First-principles data

crystal & symmetry & theory & atomic volume [Å3/atom] \\
\hline
Sr3Au2Zn2Sb4 & P-3m1 & r²SCAN+rVV10 & 27.5 \\